DFT results

When the aqueous conversion of [Ge(C9H6NO)(OH)3] (trigonal bipyramidal, singlet, ligand bound by 1 phenolic O and 1 ring N) to [Ge(C9H6NO)(OH)3(H2O)] (octahedral, singlet, ligand bound by 1 phenolic O and 1 ring N) (balanced by liquid water; ligand, in any protonation state: 8-hydroxyquinolinate) is calculated with ωB97M-V/SMD//B3LYP-D4 with no outer waters (remark: not checked against measurements), the standard-state Gibbs free energy change (25 °C) is 16.1 kJ mol⁻¹.